First-principles data

Compound  System  Functional  Bond length from Ti to F [Å]  Bond length from Ti to hydroxide [Å]  Shortest bond length from Ti to water [Å]  Longest bond length from Ti to water [Å]
[TiF(OH)(H2O)4]+ in water  octahedral, doublet  B3LYP-D4/C-PCM with no outer waters  1.879  1.859  2.139  2.229